Calculated properties

Q: What does HSE06 hybrid DFT give for Cl_{C}-Sc_{Si} in 4H-SiC (#186) (most stable geometry for each charge state) (remark: not checked against measurements)?
A: The ε(+2/+1) − Ev is 2.17 eV, the pressure coefficient of ε(+2/+1) − EV is 8 meV/GPa and the pressure coefficient of the (+2/+1) transition level relative to the conduction band, as depth below the CBM is -6 meV/GPa.

Q: What does HSE06 on r2SCAN geometries give for the recoil ejection of HfCl from the surface of reconstruction of clean monoclinic HfO2(001) in which 2 Cl were then put in place of O at 2.8 per nm² (Hf at z_top − 3.62 Å (z_top = highest atom), HfCl kicked as one unit along the outward normal with its shared ligands, bonded to the surface via 5 Hf-O, 1 Hf-Cl and 1 Cl-Hf, A = 1.06 nm², T = 0 K) (remark: not checked against measurements)?
A: The E_removal (neutral HfCl to infinite separation, unrelaxed) is 20.77 eV.

Q: What does r2SCAN meta-GGA give for an O atom (bonded to 4 In; 3.72 Å from the defect) at interstitial H (charge -1; as a hydroxyl; nearest metals In at 2.7 Å, In at 2.8 Å, In at 2.9 Å, In at 3.2 Å and In at 3.7 Å) in non-crystalline In2O3 (remark: not checked against measurements; a learned potential made the glass; metals trap two of the electrons, and in HSE06 such forms are almost never as stable as charge +1; without the cell's charged background, about 0.2 eV higher per unit of positive charge; with the core hole its sign may differ)?
A: The initial-state contribution to the O 1s binding energy shift from the average over O atoms in the defect-free film is 0.05 eV and the ΔEB(O 1s, initial state) with respect to the same site in the defect-free cell is 0.08 eV.

Q: What does HSE06 hybrid DFT give for S_{P}-H_{i} in zinc blende GaP (#216) (most stable geometry for each charge state) (remark: not checked against measurements)?
A: The lowest principal elastic dipole moment at charge 0 (positive sign: defect expands the lattice) is 2.6 eV, the median of the three elastic dipole tensor eigenvalues for the defect with charge 0 (positive when the crystal tends to expand) is 2.6 eV and the largest eigenvalue of the defect force-dipole tensor at charge 0 (positive when the defect expands the lattice) is 5.0 eV.

Task: estimate the TASK result for a near-interface V_As in a pseudomorphic Al0.25Ga0.75As/GaAs(001) heterostructure (6.4 Å from interface 1 on the GaAs side, site with 4 Ga neighbors) (remark: one site in one model; the same calculation in HSE06 missed its lab check).
Answer: Fermi level position above the GaAs VBM where the stable charge state changes between +1 and -1 0.63 eV

Q: What does r2SCAN ΔSCF on r2SCAN+rVV10 geometries give for an N atom (bonded to 2 C and Hf, and to Mo of the surface; one of 2 alike) of intact adsorbed Hf(NEtMe)4 on Mo(110), with half a layer of O in threefold hollows (2×1) (coverage 0.55 per nm²) (remark: not checked against measurements; at best metastable, as a reacted form is lower)?
A: The core-level N 1s binding-energy shift (relative to N bonded to 2 C and Hf in gaseous Hf(NEtMe)4, after adding the adsorbate-free surface's work function) is -0.01 eV, the initial-state part of the N 1s shift (relative to N bonded to 2 C and Hf in gaseous Hf(NEtMe)4, after adding the adsorbate-free surface's work function) is 2.27 eV and the final-state (screening) part of the N 1s shift (relative to N bonded to 2 C and Hf in gaseous Hf(NEtMe)4, after adding the adsorbate-free surface's work function) is -2.28 eV.

Task: estimate the ωB97X-D3(BJ) result for an intermediate of the gas-phase ligand exchange GaH(CH3)2 + AlH3 → GaH2(CH3) + AlH2(CH3) (singlet, with both the old and the new bonds).
Answer: entropy minus the summed entropies of the isolated reactants, all at 1 bar and 298 K -152.8 J/(mol K), gallium–aluminum interatomic distance for the additional bond joining the reactants 2.56 angstrom, Mayer bond order (MBO) of the additional Ga–Al bond linking the reactants 0.30 and sum of Hirshfeld atomic charges Σq over the fragment from reactant 1 0.08 e

Q: What does rev-vdW-DF2 give for gaseous Ni(tmeda)(acac)2 (from the crystal with space group Pc, 2 formula units per primitive cell)?
A: The lowest harmonic vibrational frequency is 27 cm⁻¹.

Q: What does HSE06 hybrid DFT give for a Ga dangling bond (backed by three N) with Mg in place of the Ga near the interface of SiO2 on the polar faces of Al0.25Ga0.75N (0.6 Å into the Al0.25Ga0.75N from interface 1, the metal face, (0001), of Al0.25Ga0.75N against SiO2) (remark: one site in one model)?
A: The total spin magnetization in charge state 0 is 0.00 μB, the nearest-neighbour distance of the Mg atom (Mg–N), q = 0 is 2.003 angstrom and the net atomic charge on the Mg atom from IAO population analysis, charge state 0 is 1.65 e.

Q: What does rev-vdW-DF2 give for the AlCl adsorbate on the RhAl(110) slab with mixed Al–Rh termination and a pre-existing P adlayer of 7.9 atoms/nm² (periodic surface cell of 1.01 square nanometres) (remark: this method missed its lab check on clean surfaces; the surface itself rearranges; the layer rearranges into a lower form than its reference; the search may have missed a lower arrangement of the layer)?
A: The surface binding energy of the adsorbate, Eb (negative if bound) is -2.19 eV and the adsorption energy difference from the bare surface (positive if weaker) is 0.85 eV.

Task: estimate the HSE06 hybrid DFT result for In_{Sb} in Bi1 Sb1 Te3 (#10) (ordered alloy, elemental reference states for all atomic chemical potentials) (remark: an unsure finite-size correction; a lower state may be missing; not checked against measurements).
Answer: defect formation energy at the valence band maximum (q = -2) 0.60 eV

Task: estimate the r2SCAN+rVV10 result for the reaction 1/2 O2(g) → O(surface) on Au(111) slab, initially bare, with O surface coverage of 27.5 atoms per square nanometre (in-plane supercell area: 0.87 nm2) (remark: this method missed its lab check; a rebuilt layer, which a real surface needn't reach).
Answer: average reaction energy from zero to this coverage -0.14 eV and average reaction energy from 20.6 per nm² to this coverage -0.01 eV

Task: estimate the r2SCAN+rVV10 result for initially bare bixbyite Y2O3(111), after replacing 1.5 O per nm² by 2 Br each (1.94 nm² cell).
Answer: shift of the vacuum level from the unmodified surface, relative to the potential deep in the slab 1.04 eV

Q: What does spin-polarized r2SCAN+rVV10 on geometries relaxed without spin give for a HfO2(001) thin-film capacitor (polar Pca21 phase, NiO2-terminated LaNiO3(001) electrodes, short-circuited) (8-cation-plane film, cubic perovskite LaNiO3 lattice-matched to the film, atomically abrupt single-domain model, cubic fluorite (Fm-3m) reference for P) (remark: the same calculation in r2SCAN+rVV10 missed its lab check; the electrode is strained by up to 6.6%; an electrode reconstructed; sensitive to spin; a band edge is near the Fermi level in r2SCAN+rVV10, so carriers may spill into the film; includes any change in the interface's bonding)?
A: The change in electron Schottky barrier height on polarization reversal (P away from minus toward the electrode) is 0.11 eV.

Task: estimate the r2SCAN meta-GGA result for an O atom (bonded to 2 Ga and 2 Zn; 3.00 Å from the defect) at an O vacancy holding one H (charge +1; as H on metal; the missing O was bonded to 1 Ga and 2 Zn; nearest metals Zn at 2.0 Å, Ga at 2.1 Å, Zn at 2.3 Å, Ga at 2.9 Å and Ga at 3.2 Å) in Ga-Zn-O in the amorphous phase (Ga:Zn at. ratio 1:1) (remark: not checked against measurements; a learned potential made the glass; without the cell's charged background, about 0.2 eV higher per unit of positive charge; with the core hole its sign may differ).
Answer: initial-state contribution to the O 1s binding energy shift from the average over O atoms in the defect-free film 0.62 eV and ΔEB(O 1s, initial state) with respect to the same site in the defect-free cell 0.07 eV

Q: What does RPBE//r2SCAN+rVV10 give for the reaction SiH2Cl2(g) → SiHCl2* + H* (dissociative adsorption) at the two atoms of one dimer (bare Si and bare Si) on clean Si(001)-(2×1) surface with one As substituted just below the reaction site (2.36 nm² simulation cell) (remark: not checked against measurements)?
A: The adsorption energy before reaction, E(adsorbed) − E(separated) is 0.31 eV.

Task: estimate the DD-PBE0 on HSE06 geometries result for Ti_{Ga}-V_{Ga} in β-Ga2O3 (charge +1, spin 1/2, on the Ga site with 4 O at a mean 1.84 Å and the Ga site with 4 O at a mean 1.84 Å, about C2 symmetry, nucleus: Ga with 4 O at 1.82 to 1.87 Å, 3.53 Å from the atom with the most spin, mean of 2 alike) (remark: the ground state is unsure; may be spin-contaminated).
Answer: ⁶⁹Ga nuclear quadrupole coupling eQV_zz/h -24.3 MHz and net unpaired spin inside the atomic Voronoi polyhedron 0.004 electrons

Q: What does r2SCAN meta-GGA give for diffusion of the pair of substitutional Mn and a vacancy on Si sites along the (110) twin boundary in MnP-type NiSi (remark: not checked against measurements; a path might leave an antisite behind)?
A: The migration barrier along [001] is 1.81 eV, the migration barrier along [1-10] is 1.81 eV, the migration barrier along the easiest direction, referenced to bulk is 0.51 eV and the migration barrier in the easiest direction minus the bulk's, plus the segregation energy is -0.80 eV.

Task: estimate the CCSD(T)//ωB97X-D3(BJ) result for the gas-phase dissociative electron attachment e⁻ + Sn(O2CH)2 → Sn(O2CH)⁻ (rearranged) + O2CH (remark: not checked against measurements).
Answer: thermodynamic threshold (T = 0 K) 3.43 eV

Task: estimate the PBEsol on HSE06 geometries result for W_{Si} in c-Si (charge -1, spin 1/2, about D2d symmetry, nucleus: Si with 4 Si at 2.35 to 2.36 Å, 3.87 Å from the atom with the most spin, mean of 4 alike) (remark: the isotropic part lacks core polarization).
Answer: isotropic hyperfine interaction with the ²⁹Si nucleus -48.6 MHz and anisotropic ²⁹Si hyperfine constant b (A∥ = a + 2b) -2.40 MHz

Task: estimate the rev-vdW-DF2 with spin-orbit coupling result for a H-phase WTe2 monolayer supported on a polar α-In2Se3-like Ga2S3 monolayer (1×1 on 1×1 cells, the polar layer strained to fit, the polar layer's dipole towards H-WTe2, which lies on its fourfold side) (remark: not checked against measurements).
Answer: valence band edge of H-WTe2 relative to the vacuum below the polar layer -6.138 eV, conduction band offset (H-WTe2's edge minus the polar layer's) -0.151 eV and conduction band edge of H-WTe2 relative to the vacuum below the polar layer -5.323 eV

Task: estimate the r2SCAN meta-GGA result for Cl substituting for Cu at the (211) twin boundary in θ-CuAl2 (one solute atom per 0.74 nm²) (remark: not checked against measurements; may depend strongly on the coverage; the solute relaxes over 1 Å off that site).
Answer: segregation energy from its most stable form, off the lattice sites beside an empty Cu site, in bulk CuAl2 (negative if bound) (most stable site) -0.63 eV

Q: What does HSE06 hybrid DFT give for Si_{Hf}-Ti_{Hf} in Hf1 O4 Si1 (#141) (most stable geometry for each charge state) (remark: it may have changed its form; not checked against measurements)?
A: The formation energy relative to the unstrained crystal at -1.5% hydrostatic volume strain, defect charge 0 is -357 meV and the ΔE_form (-2% biaxial strain, (001) plane, q = 0) is -1218 meV.

Q: What does PBEsol ΔSCF on r2SCAN+rVV10 geometries give for a C atom (bonded to 2 H and C, and to 3 W of the surface) of intact adsorbed C2H4 on bare W(110) (coverage 0.88 per nm²) (remark: its lab check passed, but had no case like this)?
A: The C 1s binding energy (referenced to the Fermi level, calibrated to one measured line) is 284.71 eV.

Task: estimate the rev-vdW-DF2 + harmonic transition-state theory result for near-surface diffusion of atomic B into the Ru(10-10) slab (1.4 B/nm², most stable surface site → most stable subsurface site within the top 2.15 Å) (remark: not checked against measurements).
Answer: log₁₀(k/s⁻¹) at 200 °C -3.0, log₁₀(k/s⁻¹) at 300 °C -0.2 and log₁₀(k/s⁻¹) at 400 °C 1.7

Task: estimate the HISS result for a Si vacancy near the interface of SiO2 on the (1-100) face of 4H-SiC (1.0 Å into the 4H-SiC from interface 1, at a site bonded to 3 C + 1 O, Fermi level at the VBM of 4H-SiC, against Si) (remark: one site in one model; includes a wider rearrangement of the stack; its rebonding leaves an atom further out short of a bond; not converged with the cell's size; not checked against measurements).
Answer: E_form(q = -2) 13.03 eV and E_form(q = -3) 17.11 eV

Task: estimate the r2SCAN+rVV10 result for the reaction In(CH3)3(g) + NH2* → NH(In(CH3)2)* + CH4(g) (exchange with a surface group; the two bonds swap partners) at a surface In atom on otherwise unpassivated InN(10-10) surface (neighbouring N capped by H, 1.61 nm² simulation cell) (remark: other bonds change too; the surface rearranged as it relaxed).
Answer: QTAIM (Bader) charge of the reacting N atom at the transition state -1.31 e, QTAIM (Bader) charge of the reacting H atom at the transition state 0.36 e, QTAIM (Bader) charge of the reacting In atom at the transition state 1.38 e and QTAIM (Bader) charge of the reacting C atom at the transition state -0.39 e

Task: estimate the PBEsol on HSE06 geometries result for Al_{Si}-Hf_{Si} in β-Si3N4 (charge 0, spin 1/2, about Cs symmetry, nucleus: Al with 4 N at 1.79 to 1.86 Å, part of the defect, 1.86 Å from the atom with the most spin).
Answer: aluminum-27 nuclear quadrupole coupling eQV_zz/h -8.15 MHz and net unpaired spin inside the atomic Voronoi polyhedron -0.001 electrons

Q: What does B3LYP-D4/C-PCM give for the aqueous-phase hydrolysis of the W-O linkage by water in the WO2(OH)-OWO2OH cluster representing WO3 (no extra explicit H2O, [etchant] = 1 M, hydrolytic pathway) (remark: this method missed its lab check; the metal has fewer neighbors than in many solids, so may react far more easily than its film; the metal may hold too few waters; ωB97M-V's barriers on metals are below measured ones; forms with a further bridge, which can be much lower, were left out)?
A: The ΔG(lower → upper point) at T = 25 °C using the barrier-determining pair from ωB97M-V is 27.3 kJ/mol.

Q: What does TASK on r2SCAN+rVV10 geometries give for the Rh(111)/Pca2_1-Hf0.5Zr0.5O2(111)/Rh(111) junction in short circuit (6 cation planes thick, ordered alloy, fcc Rh strained to fit the film, abrupt single-domain model, polarization counted from cubic fluorite, with 1 O removed for each outermost cation at its top interface, polarized away from the top interface) (remark: not checked against measurements)?
A: The out-of-plane internal field E_int in the film (positive if parallel to the polarization) is 3.7 MV/cm.

Task: estimate the RPBE ΔSCF on r2SCAN+rVV10 geometries result for a surface Cu atom (bonded to 8 Cu, and to 2 C and Co of the adsorbate; 0.1 Å above the adsorbate-free surface's top heavy atom) beside the adsorbed product of the step CoCp(CO)2 → Co(C5H5)(CO)* + CO* on uncovered (100) face of copper (surface coverage 0.99 nm⁻²) (remark: its lab check passed, but had no case like this; the product may have lower forms).
Answer: Cu 2p3/2 binding energy (referenced to the Fermi level, calibrated to one measured line) 932.73 eV and ΔBE(Cu 2p3/2) vs. the substrate peak -0.08 eV

Task: estimate the r2SCAN+rVV10 result for polar o-ZrO2 with 6.25% of the cations replaced by La and 1.56% of the O sites left vacant as compensation (Zr30La2O63 SQS supercell, one configuration, matched to the polar phase's (111) plane at -1% biaxial strain, own lowest-energy orientation) (remark: not checked against measurements).
Answer: pseudocubic lattice parameter, shortest axis 5.070 angstrom, intermediate pseudocubic lattice parameter 5.121 angstrom and length of the longest pseudocubic cell edge 5.274 angstrom